Calculated properties

We ran r2SCAN on a Zn atom (bonded to 4 O and 1 H; to 4 O without the defect; 1.97 Å from the defect) at an O vacancy holding one H (charge +1; as H on metal; the missing O was bonded to 4 Zn; nearest metals Zn at 1.9 Å, Zn at 2.0 Å, Zn at 2.0 Å, Zn at 3.0 Å and Zn at 3.5 Å) in amorphous In-Zn oxide (In:Zn = 1:3) (remark: not checked against measurements; a learned potential made the glass; without the cell's charged background, about 0.2 eV higher per unit of positive charge; with the core hole its sign may differ) and found that its initial-state Zn 1s binding-energy shift (relative to its element's mean in the defect-free film) is 0.56 eV and its initial-state Zn 1s binding-energy shift (relative to the same atom without the defect) is 0.72 eV.
We ran PBEsol on HSE06 geometries on a Ga dangling bond (backed by three N) with Si in place of the Ga (charge +1; spin moment 1 μB; 0.8 Å into the GaN from the interface at the Ga face (0001) of GaN; nearest its centre are Si at 0.0 Å, N at 1.8 Å and N at 1.8 Å) in a stack of slab of GaN with SiO₂-covered polar faces (remark: atoms' shifts narrowly missed their lab check; one small model of the interface) and found that its initial-state N 1s binding-energy shift caused by the defect (mean over 3 atoms 1.8 Å from the defect's centre) is 0.98 eV, its initial-state Ga 2p binding-energy shift caused by the defect (mean over 4 atoms 3.1 Å from the defect's centre, the lower in value of 2 sorts there) is 0.62 eV, its initial-state Ga 2p binding-energy shift caused by the defect (one atom 3.1 Å from the defect's centre, the higher in value of 2 sorts there) is 0.70 eV, its initial-state Ga 2p binding-energy shift caused by the defect (mean over 2 atoms 3.2 Å from the defect's centre, the lower in value of 2 sorts there) is 0.61 eV, its initial-state Ga 2p binding-energy shift caused by the defect (one atom 3.2 Å from the defect's centre, the higher in value of 2 sorts there) is 0.66 eV and its initial-state N 1s binding-energy shift caused by the defect (one atom 3.2 Å from the defect's centre) is 0.45 eV.
We ran PBEsol ΔSCF on r2SCAN+rVV10 geometries on a surface O atom (bonded to H and 2 Zr, and to Al of the adsorbate; 0.1 Å above the adsorbate-free surface's top heavy atom) beside the adsorbed product of the step O-H* + AlCl3 → O-AlCl2* + HCl on hydroxylated monoclinic ZrO2(001), with 7.5 bridging OH per nm² (coverage 0.93 per nm²) (remark: its lab check passed, but had no case like this; the product may have lower forms) and found that its core-level O 1s binding energy (from the vacuum level of the adsorbate-free surface, calibrated to one measured line) is 537.16 eV and its core-level O 1s binding-energy shift (relative to the substrate's own line) is 2.03 eV.
We ran r2SCAN+rVV10 on the band of the umbrella of CH3 bonded to Si (3 modes per cell) at the reacting site before the step O-SiMe3* + SiH(NMe2)3 → O-SiH(NMe2)2* + SiMe3(NMe2) (earlier: SiMe3(NMe2) binds at O-H and loses NMe2 as HNMe2) on hydroxylated α-cristobalite SiO₂(101) (single silanols, 4.9 OH/nm²) (simulation cell of 1.6 nm²) (remark: such values missed their lab check in r2SCAN+rVV10) and found that its harmonic wavenumber (intensity-weighted mean) is 1272 cm-1 and its harmonic wavenumber with D in place of H is 1013 cm-1.
We ran B2GP-PLYP-D3(BJ)//ωB97X-D3(BJ) on the gas-phase dissociative electron attachment e⁻ + GeCl3(hfac) → GeCl3⁻ + hfac (hfac: hexafluoroacetylacetonato) (remark: not checked against measurements) and found that its thermochemical threshold energy at 0 K is -0.62 eV.
We ran r2SCAN on S on O's site in rutile SnO2 (P42/mnm) (net spin 0 μB at charge +2 and 1 μB at charge +1, in a metastable form at charge +2) (remark: one charge is never the lowest (negative U); one vibration describes it poorly; the carrier changes its orbital on the way; from an extrapolated curve; such barriers missed their lab check, and real ones can be far lower) and found that its classical capture barrier from the configuration-coordinate curves (electron capture at charge +2) is 0.20 eV, its Marcus capture barrier (electron capture at charge +2) is 0.15 eV, its classical capture barrier from the configuration-coordinate curves (hole capture at charge +1) is 0.94 eV and its Marcus capture barrier (hole capture at charge +1) is 0.76 eV.
We ran r2SCAN on a hydroxyl's H at interstitial H (charge -1; with two electrons trapped on metals) in amorphous phase of In-Ga-Zn-O with 3:1:2 cation stoichiometry (remark: such values missed their lab check, which had only other elements; a learned potential made the glass; most sites may ionize in a larger cell; some sites aren't minima in HSE06; some sites include a lasting rearrangement of the glass; most sites are probably less stable than at charge +1) and found that its size of the quadrupole coupling C_Q of ²H (mean over 28 sites) is 0.250 MHz, its size of the quadrupole coupling C_Q of ²H (lowest of 28 sites) is 0.117 MHz, its size of the quadrupole coupling C_Q of ²H (highest of 28 sites) is 0.300 MHz, its scatter (1σ) of the size of the quadrupole coupling C_Q of ²H (over 28 sites) is 0.043 MHz, its size of the quadrupole coupling C_Q of ²H (mean over the 8 sites where its O is bonded to 2 In and 1 Zn) is 0.266 MHz and its size of the quadrupole coupling C_Q of ²H (mean over the 5 sites where its O is bonded to 1 In and 1 Ga) is 0.270 MHz.
When a complex of Zr at the Al position and Hf at the Al position in alpha-Al₂O₃ (R-3c, no. 167) (charge -1, spin 1/2, about C1 symmetry, nucleus: O with 2 Al at 1.74 to 1.84 Å, 1 Hf at 2.07 Å and 1 Zr at 2.14 Å, 2.14 Å from the atom with the most spin) is calculated with HSE06, the principal ¹⁷O hyperfine value (smallest in size) is 4.63 MHz, the principal ¹⁷O hyperfine value (middle in size) is 5.01 MHz, the principal ¹⁷O hyperfine value (largest in size) is -6.28 MHz and the core-polarization part of the isotropic ¹⁷O hyperfine coupling is 2.59 MHz.
When an orthorhombic (Pca2_1) Hf₀.₅Zr₀.₅O₂(001) ferroelectric capacitor with Mo(110) electrodes at zero bias (8 cation planes thick, ordered alloy, bcc Mo strained to the oxide's in-plane lattice, abrupt single-domain model, P relative to fluorite (cubic), top Mo electrode with its interface plane replaced by Ti, P away from the top interface) is calculated with TASK on r2SCAN+rVV10 geometries (remark: the same calculation in HSE06 missed its lab check), the electron barrier (interface that the polarization points away from) is 1.29 eV, the electron barrier (interface that the polarization points toward) is 1.94 eV, the hole barrier (interface that the polarization points away from) is 4.06 eV and the hole barrier (interface that the polarization points toward) is 3.41 eV.
When polar orthorhombic (Pca21) HfO2 with Sc on 12.5% of the cation sites and Mo on 6.25% of the cation sites (stress-free, one quasi-random Hf26Sc4Mo2O64 cell, lowest unconstrained path found for polarization reversal in 32 formula units) is calculated with PBEsol (remark: not checked against measurements; the saddle is unconfirmed), the switching barrier is 36.0 meV per formula unit.
When AlH(CH₃)₂* → Al(CH₃)₂* + H* on Ta-precovered, Al-terminated Al₃Ta(110) (17.9 Ta/nm²) (A = 1.4 nm²) is calculated with r2SCAN+rVV10//rev-vdW-DF2 (remark: the same calculation in rev-vdW-DF2 missed its lab check on clean surfaces' barriers), the reverse activation barrier from the separately adsorbed products is 1.02 eV, the energy of the transition state relative to the gas-phase reactant is -4.01 eV and the energy of the transition state less that on the clean surface, both relative to the gas is -2.60 eV.
We ran optB86b-vdW on r2SCAN geometries on Rh migration by the vacancy mechanism in ZrN (Fm-3m) (on N's site, paired with a vacancy of N, rich limits set by the pure elements or spontaneous vacancies, ignoring other compounds) (remark: the same calculation in r2SCAN missed its lab check; diffusion in real samples may be far faster) and found that its activation energy of diffusion with equilibrium vacancies (Zr-rich) is 3.30 eV and its activation energy of diffusion with equilibrium vacancies (N-rich) is 6.12 eV.
We ran r2SCAN on Pt at the Rh/SiO₂ coincidence phase boundary, (111) plane of Rh against the O-terminated (0001) plane of α-quartz SiO₂ (energetically preferred site, 0.81 nm² of interface per solute atom, 13:4 surface cells matched at 13.9°, mismatch strain of -1.5% and -1.5% taken up by SiO₂) (remark: an idealized interface, with no sites tried inside the SiO2) and found that its shortest Pt-Rh distance from the solute is 2.66 Å, its shortest Pt-O distance from the solute is 3.04 Å, its shortest Pt-Si distance from the solute is 3.43 Å, its Bader charge of the Pt solute is -0.22 e and its Voronoi volume of the Pt solute is 16.3 Å³.
We ran r2SCAN on O on As's site next to Sn on Ga's site in zinc-blende GaAs (F-43m) (in its lowest form at each charge) and found that its lowest principal value of the elastic dipole (positive if it expands the crystal) (charge 0) is -9.7 eV, its middle principal value of the elastic dipole (positive if it expands the crystal) (charge 0) is -9.7 eV and its highest principal value of the elastic dipole (positive if it expands the crystal) (charge 0) is 5.3 eV.
We ran r2SCAN on an In atom (bonded to 5 O; 3.96 Å from the defect) at interstitial H (charge -1; as a hydroxyl; nearest metals In at 2.5 Å, In at 2.7 Å, In at 2.8 Å, In at 3.2 Å and In at 3.3 Å) in amorphous phase of In-Ga-Zn-O with 4:1:1 cation stoichiometry (remark: not checked against measurements; a learned potential made the glass; metals trap two of the electrons, and in HSE06 such forms are almost never as stable as charge +1; includes a lasting rearrangement of the glass; without the cell's charged background, about 0.2 eV higher per unit of positive charge; with the core hole its sign may differ) and found that its initial-state In 1s binding-energy shift (relative to its element's mean in the defect-free film) is -0.07 eV and its initial-state In 1s binding-energy shift (relative to the same atom without the defect) is 0.05 eV.
We ran PBE0-D3(BJ)/SMD//B3LYP-D4 on Si–O bond scission in aqueous SiF₃-OSi(OH)₂F, a molecular model of SiO₂, by H2O with the aid of H₃PO₄ (3 added explicit waters, c(etchant) = 1 mol/L, along the associative path) (remark: this method missed its lab check; rough, as its top isn't a saddle) and found that its Gibbs energy barrier at 25 °C (largest rise from the reactants or any minimum reached first, even off the path) is 39.8 kJ/mol and its log10 of the Eyring rate per bond in s⁻¹ (25 °C, 1 mol/L of etchant) is 5.8.
We ran PBEsol ΔSCF on HSE06 geometries on an added Al atom (bonded to 6 O at 1.84 to 2.23 Å; 6.5 Å into the amorphous In3GaZn2O8 from the interface) at Al on In's site with added H (charge +1; 6.9 Å into the amorphous In3GaZn2O8 from the interface) in a stack of amorphous Al₂O₃ film on amorphous In₃GaZn₂O₈ (remark: atoms' shifts narrowly missed their lab check; one small model of the interface; includes this model's interface dipole) and found that its core-level Al 2p binding energy (from the valence band maximum of amorphous In3GaZn2O8, calibrated to one measured line) is 72.99 eV.
When the reactant complex of the gas-phase ligand exchange Ti(C2H5)2F2 + Zn(C2H5)2 → Ti(C2H5)3F + Zn(C2H5)F (singlet) is calculated with PW6B95-D3(BJ)//ωB97X-D3(BJ) (remark: not checked against measurements), the enthalpy at 298 K relative to the separated reactants is -25.2 kJ/mol.
We ran PBEsol on P at the coincidence interface of Cu(111) with N-terminated wurtzite AlN(000-1) (one solute atom per 0.72 nm², matched at 13:9 surface cells, rotated by 13.9°, AlN strained by -2.2% and -2.2%) (remark: the same calculation in r2SCAN missed its lab check; an idealized interface, with no sites tried inside the AlN; the cell's two interfaces act on each other across the thin layer; the fracture surfaces are metastable; the conductor would break within itself first; includes a transfer of charge that parted faces wouldn't have) and found that its Rice-Wang change in the work of separation per solute atom (negative if embrittling) (solute on the AlN fracture surface) is -3.93 eV.
When the aqueous equilibrium [Ta(C2H3O2)(OH)5]⁻ + C2H4O2 ⇌ [TaO(C2H3O2)2(OH)2(H2O)]⁻ + H2O (ligand, in any protonation state: acetate) is calculated with ωB97M-V/SMD//B3LYP-D4 with 12 explicit outer waters (remark: not checked against measurements, and ωB97M-V/SMD's mean absolute error on binding constants is 2.5 log units), the log10 of the equilibrium constant at 25 °C is 1.3 and the standard Gibbs energy of reaction at 25 °C is -7.7 kJ/mol.
We ran binary-encounter-Bethe (BEB) theory on G0W0 levels//ωB97X-D3(BJ) on gaseous CBr2I (name: dibromoiodomethyl radical) (remark: not checked against measurements) and found that its electron-impact ionization rate coefficient (Maxwellian electrons, kT = 2 eV) is 7.2e-16 m³/s, its electron-impact ionization rate coefficient (Maxwellian electrons, kT = 3 eV) is 5.2e-15 m³/s, its electron-impact ionization rate coefficient (Maxwellian electrons, kT = 5 eV) is 3e-14 m³/s and its electron-impact ionization rate coefficient (Maxwellian electrons, kT = 10 eV) is 1.3e-13 m³/s.
We ran r2SCAN on an O atom (bonded to 2 In and 1 Ga; 2.52 Å from the defect) at an O vacancy holding two H (charge 0; as two H on metals; the missing O was bonded to 1 In, 2 Ga and 1 Zn; nearest metals Ga at 2.0 Å, Ga at 2.2 Å, In at 2.3 Å, Zn at 2.8 Å and Ga at 3.4 Å) in amorphous In-Ga-Zn oxide (In:Ga:Zn = 2:3:1) (remark: not checked against measurements; a learned potential made the glass; with the core hole its sign may differ) and found that its initial-state O 1s binding-energy shift (relative to its element's mean in the defect-free film) is -0.11 eV and its initial-state O 1s binding-energy shift (relative to the same atom without the defect) is -0.07 eV.
When a complex of Ti at the Hf position and C at the O position in m-HfO₂ (charge -1, spin 1/2, on the O site with 4 Hf at a mean 2.20 Å, about C1 symmetry, nucleus: O with 1 Ti at 2.02 Å and 2 Hf at 2.04 to 2.10 Å, 2.73 Å from the atom with the most spin) is calculated with DD-PBE0 on HSE06 geometries (remark: this charge is never the stable one), the isotropic ¹⁷O hyperfine coupling a is -6.62 MHz, the axial ¹⁷O hyperfine coupling b (A∥ = a + 2b) is -2.39 MHz, the quadrupole coupling eQVzz/h of ¹⁷O is -1.39 MHz and the net spin on the atom (in its Voronoi cell) is 0.014 electrons.
We ran r2SCAN+rVV10 on N₂ on hydroxylated β-phase Ga₂O₃(010), 5.8 terminal and 5.8 bridging OH per nm² (molecularly adsorbed at 0.73 per nm²) and found that its net Bader charge on the adsorbate is -0.01 e and its vacuum level shift on adsorption is -0.02 eV.